Computed values

Q: What does rev-vdW-DF2 give for a 3-atom Cu cluster on bare Si0.5Ge0.5(100), with buckled dimers (p(2×2)) (most stable cluster geometry obtained, surface reaction not included) (remark: the same calculation in r2SCAN+rVV10 missed its lab check)?
A: The binding energy per atom against isolated adatoms (positive if bound) is 0.47 eV, the energy per atom relative to the bulk metal is 0.66 eV and the binding energy per atom against free atoms (positive if bound) is 2.94 eV.

Task: estimate the HSE06+D3(BJ)//r²SCAN+rVV10 result for Sn_6 cluster on α-cristobalite SiO$_{2}$(101) functionalized with F at 4.9 per nm² (most stable cluster geometry obtained, surface reaction not included) (remark: the same calculation in r2SCAN+rVV10 missed its lab check).
Answer: binding energy per atom against isolated adatoms (positive if bound) 2.40 eV, binding energy per atom against free atoms (positive if bound) 2.76 eV and energy to split into adsorbed clusters of 4 and 2 atoms 4.01 eV

Q: What does HSE06+D3(BJ)//r²SCAN+rVV10 give for rhodium cluster (n = 4) on a monolayer MoSe$_{2}$ support (most stable cluster geometry obtained, surface reaction not included) (remark: the same calculation in r2SCAN+rVV10 missed its lab check)?
A: The binding energy per atom against isolated adatoms (positive if bound) is 0.57 eV and the binding energy per atom against free atoms (positive if bound) is 3.07 eV.

Q: What does HSE06+D3(BJ)//r²SCAN+rVV10 give for a 6-atom Ta cluster on hydroxylated α-Al$_{2}$O$_{3}$(0001), with 15.3 bridging OH per nm² (most stable cluster geometry obtained, surface reaction not included) (remark: the same calculation in r2SCAN+rVV10 missed its lab check; rests on an intact structure that is metastable against reacting with the surface)?
A: The binding energy per atom against isolated adatoms (positive if bound) is 3.46 eV, the binding energy per atom against free atoms (positive if bound) is 5.03 eV and the energy to split into adsorbed clusters of 4 and 2 atoms is 6.37 eV.

Task: estimate the rev-vdW-DF2 result for a 2-atom Ag cluster on Si(100)-(2×1):H with one H on each dimer atom (most stable cluster geometry obtained, surface reaction not included) (remark: the same calculation in r2SCAN+rVV10 missed its lab check).
Answer: binding energy per atom against isolated adatoms (positive if bound) 0.40 eV, energy to detach one atom as an isolated adatom 0.80 eV, energy per atom relative to the bulk metal 1.37 eV and binding energy per atom against free atoms (positive if bound) 1.40 eV

Task: estimate the r²SCAN+rVV10 result for a 4-atom Cu cluster on monolayer MoTe2 (lowest form found, unreacted with the surface) (remark: this method missed its lab check).
Answer: binding energy per atom against isolated adatoms (positive if bound) 0.61 eV, energy to detach one atom as an isolated adatom 1.00 eV, energy per atom relative to the bulk metal 1.77 eV, binding energy per atom against free atoms (positive if bound) 2.37 eV and energy to split into adsorbed clusters of 2 and 2 atoms 1.37 eV

Task: estimate the RPBE result for W_5 on TiN(111) with the next N plane completely substituted by NH groups (most stable cluster geometry obtained, surface reaction not included) (remark: the same calculation in r2SCAN+rVV10 missed its lab check; rests on an intact structure that is metastable against reacting with the surface; an idealized termination).
Answer: binding energy per atom against isolated adatoms (positive if bound) 1.04 eV, energy per atom relative to the bulk metal 2.88 eV, binding energy per atom against free atoms (positive if bound) 4.78 eV and energy to split into adsorbed clusters of 3 and 2 atoms 2.26 eV

Q: What does PBEsol give for homoepitaxial Cu cluster of 2 atoms on Cu(100) (most stable cluster geometry obtained, surface reaction not included) (remark: the same calculation in r2SCAN+rVV10 missed its lab check)?
A: The binding energy per atom against isolated adatoms (positive if bound) is 0.19 eV, the energy to detach one atom as an isolated adatom is 0.37 eV, the energy per atom relative to the bulk metal is 0.53 eV and the binding energy per atom against free atoms (positive if bound) is 3.55 eV.

Task: estimate the PBEsol result for cluster of 2 Pt atoms on Mo(110) (most stable cluster geometry obtained, surface reaction not included) (remark: the same calculation in r2SCAN+rVV10 missed its lab check).
Answer: binding energy per atom against isolated adatoms (positive if bound) 0.06 eV, energy to detach one atom as an isolated adatom 0.12 eV and energy per atom relative to the bulk metal -0.54 eV

Task: estimate the rev-vdW-DF2 result for the Ir_5 cluster on a 1T-PtSe$_{2}$ monolayer (most stable cluster geometry obtained, surface reaction not included) (remark: the same calculation in r2SCAN+rVV10 missed its lab check; rests on an intact structure that is metastable against reacting with the surface).
Answer: binding energy per atom against isolated adatoms (positive if bound) 1.79 eV, energy to detach one atom as an isolated adatom 2.50 eV, energy per atom relative to the bulk metal 2.61 eV and binding energy per atom against free atoms (positive if bound) 5.10 eV

Task: estimate the RPBE result for cluster of 5 Au atoms on Ag(111) (most stable cluster geometry obtained, surface reaction not included) (remark: the same calculation in r2SCAN+rVV10 missed its lab check; a larger cell may hold a lower, longer shape).
Answer: binding energy per atom against isolated adatoms (positive if bound) 0.09 eV, energy to detach one atom as an isolated adatom 0.21 eV, energy per atom relative to the bulk metal 0.24 eV, binding energy per atom against free atoms (positive if bound) 2.22 eV and energy to split into adsorbed clusters of 3 and 2 atoms 0.21 eV

Q: What does rev-vdW-DF2 give for a 4-atom W cluster on bare AlN(10-10) (lowest form found, unreacted with the surface) (remark: the same calculation in r2SCAN+rVV10 missed its lab check)?
A: The binding energy per atom against isolated adatoms (positive if bound) is 2.16 eV, the energy to detach one atom as an isolated adatom is 2.56 eV, the energy per atom relative to the bulk metal is 2.83 eV, the binding energy per atom against free atoms (positive if bound) is 5.91 eV and the energy to split into adsorbed clusters of 2 and 2 atoms is 2.08 eV.